With GGA-PBEsol, we obtain for PtTa in P4/mmm, #123 (remark: without LO-TO splitting) a maximum zone-center phonon frequency (no LO-TO splitting) of 162 cm-1.

With SevenNet-l3i5 (machine-learned potential), we obtain for PdNiCu2 in R-3m (remark: without LO-TO splitting) a maximum zone-center phonon frequency (no LO-TO splitting) of 270 cm-1.

With SevenNet-l3i5 (machine-learned potential), we obtain for AgF8La2 in C2/m, #12 (remark: without LO-TO splitting) a maximum zone-center phonon frequency (no LO-TO splitting) of 400 cm-1.

With EAM (force field), we obtain for Au4Fe in I4/mmm, #139 (remark: without LO-TO splitting) a maximum zone-center phonon frequency (no LO-TO splitting) of 196 cm-1.

Calculations on Ge2NiPd in P2_1/m, #11 with MACE-MPA-0 (machine-learned potential) (remark: without LO-TO splitting) yield a maximum zone-center phonon frequency (no LO-TO splitting) of 232 cm-1.

With PET-OMat-S (machine-learned potential), we obtain for AlCaGaZn2 in I-4m2, #119 (remark: without LO-TO splitting) a maximum zone-center phonon frequency (no LO-TO splitting) of 234 cm-1.

Calculations on TiVO4 in P21/m with SevenNet-l3i5 (machine-learned potential) (remark: without LO-TO splitting) yield a maximum zone-center phonon frequency (no LO-TO splitting) of 922 cm-1.

With PET-OMat-S (machine-learned potential), we obtain for GaIn3P3Sb in Amm2, #38 (remark: without LO-TO splitting) a maximum zone-center phonon frequency (no LO-TO splitting) of 306 cm-1.

Calculations on CaH2PbO2Br2 in Cm with GGA-PBEsol (remark: without LO-TO splitting) yield a maximum zone-center phonon frequency (no LO-TO splitting) of 3606 cm-1.

Calculations on AsBiSr3 in Pmmn, #59 with GGA-PBEsol (remark: without LO-TO splitting) yield a maximum zone-center phonon frequency (no LO-TO splitting) of 162 cm-1.

Calculations on Ga2SSi in I-42d, #122 with MACE-MPA-0 (machine-learned potential) (remark: without LO-TO splitting) yield a maximum zone-center phonon frequency (no LO-TO splitting) of 311 cm-1.

With PET-MAD-S 1.6 (machine-learned potential), we obtain for Sr2BiF2 in I4/mmm (remark: without LO-TO splitting) a maximum zone-center phonon frequency (no LO-TO splitting) of 315 cm-1.

With GGA-PBEsol, we obtain for PtZn3 in Pmmn, #59 (remark: without LO-TO splitting) a maximum zone-center phonon frequency (no LO-TO splitting) of 220 cm-1.

Calculations on ScRhPtIn in I-4m2 with GGA-PBEsol (remark: without LO-TO splitting) yield a maximum zone-center phonon frequency (no LO-TO splitting) of 257 cm-1.

With PET-OMat-S (machine-learned potential), we obtain for Pb6STe5 in P-3m1, #164 (remark: without LO-TO splitting) a maximum zone-center phonon frequency (no LO-TO splitting) of 187 cm-1.

With GGA-PBEsol, we obtain for Ni2PdPt in R-3m, #166 (remark: without LO-TO splitting) a maximum zone-center phonon frequency (no LO-TO splitting) of 266 cm-1.

Calculations on Zr3Ru2NiGa3 in P-62m with GGA-PBEsol (remark: without LO-TO splitting) yield a maximum zone-center phonon frequency (no LO-TO splitting) of 238 cm-1.

Calculations on Hf4Se10Zr in C2/m, #12 with PET-OMAD-S+D3(BJ) (machine-learned potential) (remark: without LO-TO splitting) yield a maximum zone-center phonon frequency (no LO-TO splitting) of 236 cm-1.

With PET-OMat-S (machine-learned potential), we obtain for GeTe2Y3 in C2/m, #12 (remark: without LO-TO splitting) a maximum zone-center phonon frequency (no LO-TO splitting) of 190 cm-1.

Calculations on GeLi2RaSe4 in I-42m, #121 with PET-MAD-S 1.6 (machine-learned potential) (remark: without LO-TO splitting) yield a maximum zone-center phonon frequency (no LO-TO splitting) of 271 cm-1.

Calculations on Hf2AlN in R-3m with SevenNet-0 (machine-learned potential) (remark: without LO-TO splitting) yield a maximum zone-center phonon frequency (no LO-TO splitting) of 417 cm-1.

Calculations on Br6Cs2Ta in P-3m1, #164 with PET-OMat-S (machine-learned potential) (remark: without LO-TO splitting) yield a maximum zone-center phonon frequency (no LO-TO splitting) of 195 cm-1.

With GGA-PBEsol, we obtain for PtIn5 in I4/mcm (remark: without LO-TO splitting) a maximum zone-center phonon frequency (no LO-TO splitting) of 179 cm-1.

With PET-OMAD-S+D3(BJ) (machine-learned potential), we obtain for Ga6SSe3Te2 in Cm, #8 (remark: without LO-TO splitting) a maximum zone-center phonon frequency (no LO-TO splitting) of 311 cm-1.

With SevenNet-l3i5 (machine-learned potential), we obtain for YTi2Ir2 in I4/mmm (remark: doubtful: it relaxed to a cell whose proportions differ from the given one's by over 8%; without LO-TO splitting) a maximum zone-center phonon frequency (no LO-TO splitting) of 219 cm-1.

With GGA-PBEsol, we obtain for Br3GeIn in R-3, #148 (remark: without LO-TO splitting) a maximum zone-center phonon frequency (no LO-TO splitting) of 160 cm-1.

With GGA-PBEsol, we obtain for IrMn5 in P-62m, #189 (remark: without LO-TO splitting) a maximum zone-center phonon frequency (no LO-TO splitting) of 297 cm-1.

Calculations on HgMgS2 in Cm, #8 with r²SCAN (remark: without LO-TO splitting) yield a maximum zone-center phonon frequency (no LO-TO splitting) of 348 cm-1.

Calculations on Co2NiRu2Si10 in C2/m, #12 with GGA-PBEsol (remark: without LO-TO splitting) yield a maximum zone-center phonon frequency (no LO-TO splitting) of 437 cm-1.

With SevenNet-0 (machine-learned potential), we obtain for OSrTeZn in P6_3mc, #186 (remark: without LO-TO splitting) a maximum zone-center phonon frequency (no LO-TO splitting) of 492 cm-1.

With r²SCAN, we obtain for Ga6Sr in P4/nbm, #125 (remark: doubtful; without LO-TO splitting) a maximum zone-center phonon frequency (no LO-TO splitting) of 266 cm-1.

Calculations on Fe2MoPt3 in P4/mmm, #123 with GGA-PBEsol (remark: without LO-TO splitting) yield a maximum zone-center phonon frequency (no LO-TO splitting) of 258 cm-1.